Simulation summary

AuCu3 (Pmmm) by PBEsol+SOC -> density of states within about 0.2 eV of the Fermi level 0.297 states/eV per atom
Al₂NiRu (I-4m2) by DFT (r2SCAN) -> density of states within about 0.2 eV of the Fermi level 0.941 states/eV per atom, mean Fermi velocity 2.348 10⁵ m/s
NiSn₄ (I4/mmm), under biaxial strain of -1.2% in the (001) plane by SCAN -> density of states within about 0.2 eV of the Fermi level 0.437 states/eV per atom
Al₃Pd₂PtZr₃ (P-62m) by DFT (LDA) -> density of states within about 0.2 eV of the Fermi level 0.725 states/eV per atom
Pd₅SbTi (P4/mmm) by hybrid DFT (HSE06) -> density of states within about 0.2 eV of the Fermi level 0.261 states/eV per atom
CsCl-type cobalt monosilicide (Pm-3m), (001) in-plane biaxial strain of -2.25%, no out-of-plane cell relaxation by r2SCAN+SOC -> density of states within about 0.2 eV of the Fermi level 0.524 states/eV per atom, largest spin moment on one atom 0.836 μB, largest orbital moment on one atom, in size 0.014 μB
CuLa (R-3m) by rSCAN -> density of states within about 0.2 eV of the Fermi level 1.191 states/eV per atom
Hf₂RhZn (Fm-3m) by DFT (LDA) -> density of states within about 0.2 eV of the Fermi level 0.872 states/eV per atom, mean Fermi velocity 3.800 10⁵ m/s
AgIn₂Ni₃ (P6/mmm) by hybrid DFT (HSE06) -> density of states within about 0.2 eV of the Fermi level 0.458 states/eV per atom
Co₄NbSc (F-43m), under biaxial strain of -1% in the (110) plane by hybrid DFT (HSE06) -> density of states within about 0.2 eV of the Fermi level 0.666 states/eV per atom, energy relative to the unstrained cell 2.563 meV/atom, mean in-plane stress, positive in tension -3.348 GPa
Mg6GaSn (P4/mmm) by DFT (LDA) -> density of states within about 0.2 eV of the Fermi level 0.412 states/eV per atom
C₂TiW (R3m) by hybrid DFT (HSE06) -> density of states within about 0.2 eV of the Fermi level 0.036 states/eV per atom